polar orthorhombic (Pca21) Hf0.5Zr0.5O2 with Sn on 6.25% of the cation sites, (111) film at -2% biaxial strain, one quasi-random Hf15Zr15Sn2O64 cell, single domain, axis 1 the long one and 3 along the polarization as counted from fluorite / r²SCAN (remark: not checked against measurements) / elastic modulus C44: 94 GPa / elastic modulus C55: 95 GPa / elastic modulus C66: 137 GPa
non-crystalline HfO2 layer over a non-crystalline In3GaZn2O8 underlayer, In atom (bonded to 6 O at 2.16 to 2.36 Å; 1.7 Å from the defect's centre; 1.0 Å into the amorphous In3GaZn2O8 from the interface) at an O vacancy with added 2 H (charge +4; at the interface) in a stack / HSE06 ΔSCF (remark: atoms' shifts narrowly missed their lab check; one small model of the interface; includes a wider rearrangement of the stack; the passivant doesn't stay bonded at the defect) / In 3d CLS vs. the same atom with the defect absent: 1.10 eV